Within vdW-DF2, an iridium dopant on a mercury site in cinnabar (HgS) (1-in-12 replacement) is found to have a net spin magnetization integrated over the cell of 1 μ_B and a max. atomic spin moment ms of 0.480 μ_B.
An indium dopant on a tungsten site in a sheet of tungsten selenide (WSe2) (1-in-12 replacement) was studied in r²SCAN+D3(BJ), where its net spin magnetization integrated over the cell equals 3 μ_B and its max. atomic spin moment ms equals 0.346 μ_B.
Within PBEsol, neutral interstitial nitrogen in indium gallium aluminum nitride (InGa6AlN8) [P3m1, trigonal] (supercell size: 48 atoms) is found to have a net spin magnetization integrated over the cell of 1 μ_B and a max. atomic spin moment ms of 0.223 μ_B.
Within PBEsol, a zirconium dopant on a scandium site in magnesium scandium tantalum oxide (Mg2ScTaO6) [R3, rhombohedral] (1-in-4 replacement) is found to have a net spin magnetization integrated over the cell of 1 μ_B and a max. atomic spin moment ms of 0.108 μ_B.
A phosphorus dopant on an oxygen site in barium oxide (Ba4O3) [P-43m, cubic] (1-in-12 replacement) was studied in r²SCAN+D4, where its net spin magnetization integrated over the cell equals 1 μ_B and its max. atomic spin moment ms equals 0.022 μ_B.
Within r²SCAN, a neutral phosphorus-site vacancy (site 1 of 2) in rubidium sodium magnesium phosphide (RbNaMg2P2) [P4mm, tetragonal] (supercell size: 24 atoms) (remark: doubtful) is found to have a net spin magnetization integrated over the cell of 1 μ_B.
Within PBEsol, a hydrogen dopant on an oxygen site (site 1 of 2) in hexagonal BaTiO3 [P6_3/mmc, hexagonal] (1-in-18 replacement) (remark: doubtful) is found to have a net spin magnetization integrated over the cell of 0.260 μ_B and a max. atomic spin moment ms of 0.051 μ_B.
Within AM05, a neutral niobium-site vacancy in potassium aluminum niobium oxide (KAl2NbO6) [C2/c, monoclinic] (supercell size: 40 atoms) is found to have a net spin magnetization integrated over the cell of 5 μ_B and a max. atomic spin moment ms of 0.846 μ_B.
Within PBEsol, a boron dopant on a silicon site in Cu2MnSiSe4 [I-42m, tetragonal] (1-in-4 replacement) is found to have a net spin magnetization integrated over the cell of 19 μ_B and a max. atomic spin moment ms of 4.121 μ_B.
Within vdW-DF-cx, a chlorine dopant on a sulfur site in LaSO [Cmce, orthorhombic] (doped with 8.33% chlorine) (remark: doubtful: the moment doesn't fit the electron count, so bands are partly filled on this k-mesh) is found to have a net spin magnetization integrated over the cell of 0.839 μ_B and a max. atomic spin moment ms of 0.375 μ_B.
Within RS-DDH, a strontium dopant on a lanthanum site (6-fold site) in weberite-type La3NbO7 [Pnma, orthorhombic] (1-in-12 replacement) (remark: doubtful) is found to have a net spin magnetization integrated over the cell of 1 μ_B.
Within r²SCAN+rVV10, Re substituting for Hf in HfO2 [P42/nmc] (1 in 16) is found to have a net spin magnetization integrated over the cell of 1 μ_B and a max. atomic spin moment ms of 0.585 μ_B.